{"formula": "Ti₂Mn", "sg": "I4/mmm, No. 139", "xc": "r²SCAN", "atomic volume [Å3/atom]": 14.7}
{"formula": "Cs₂SiS₃", "sg": "C2/m, No. 12", "xc": "r²SCAN", "atomic volume [Å3/atom]": 33.7}
{"formula": "Zn₂TaN₃", "sg": "Cmc2₁, No. 36", "xc": "r²SCAN", "modulus of elasticity in shear [GPa]": 60, "modulus of elasticity in tension [GPa]": 161}
{"formula": "Zr₅Se₂S₄", "sg": "C2/m, No. 12", "case": "(131) slab", "xc": "r²SCAN", "surface energy [J m⁻²]": 0.58}
{"formula": "ThCr2Si2-type SrCo₂Si₂", "case": "(001) slab", "xc": "RPBE", "energy of hydrogen adsorption with the revised Perdew–Burke–Ernzerhof (RPBE) functional [eV]": -0.29}
{"formula": "YB", "sg": "R-3m", "xc": "r²SCAN+rVV10", "elongation of the Wulff shape": 1, "degree of flatness of the equilibrium particle shape": 1.29, "area fraction of the dominant facet family in the Wulff shape [%]": 31, "Wulff-averaged surface energy [J m⁻²]": 1.31, "formation energy at a particle size of 5 nm [eV/atom]": -0.254, "ECS sphericity": 0.95}
{"formula": "A15 Mo3Si", "sg": "Pm-3n", "expt.": "Young's modulus 294.2 GPa (293 K)", "xc": "r²SCAN", "modulus of elasticity in shear [GPa]": 140, "modulus of elasticity in tension [GPa]": 357}
{"formula": "rock-salt MgS", "sg": "Fm3̄m, No. 225", "expt.": "formation enthalpy -333 kJ/mol", "xc": "r²SCAN", "formation enthalpy [eV/atom]": -1.68}
{"formula": "CaPtSi", "sg": "P213", "xc": "r²SCAN", "net magnetization [μB per atom]": 0.00}
{"formula": "dolomite-type MgSn(BO₃)₂", "xc": "derived from HSE06, and from the study of self-trapping (r²SCAN+rVV10, with the carrier's self-interaction removed), with any spin-orbit correction", "calculated energy gap, corrected for any spin-orbit coupling, minus the depth of the self-trapped hole (STH) state measured from the VBM [eV]": 4.02}
{"formula": "Na2NiSiO4", "sg": "Pc", "case": "neutral O vacancy", "xc": "r²SCAN+U", "total magnetic moment change ΔM upon vacancy formation [μB]": 0.00}
{"formula": "TlNbO₄", "sg": "P2/c, No. 13", "case": "(010) slab", "xc": "r²SCAN", "ionization potential (IP) [eV]": 7.17}
{"formula": "La₅GeTe₄", "sg": "I4/m, No. 87", "xc": "r²SCAN+rVV10", "net magnetization [μB per atom]": 0.00}
{"formula": "Y₂SiO₅", "sg": "C2/c, No. 15", "xc": "r²SCAN", "formation enthalpy [eV/atom]": -3.62}
{"formula": "Sn₂(BF₄)F₃", "sg": "Pnma, No. 62", "case": "(201) slab", "xc": "r²SCAN+rVV10", "surface energy [J m⁻²]": 0.20}
{"formula": "Zr4NbGa3", "sg": "I4/mcm", "xc": "r²SCAN", "remark": "the magnetic order is undecided", "largest atomic magnetic moment [μB]": 0.33, "magnetization [T]": 0.00, "magnitude of the spin polarisation of the Fermi-level density of states [%]": 0.00, "energy gain of the FM state over the most stable alternative spin configuration [meV per magnetic atom]": -3}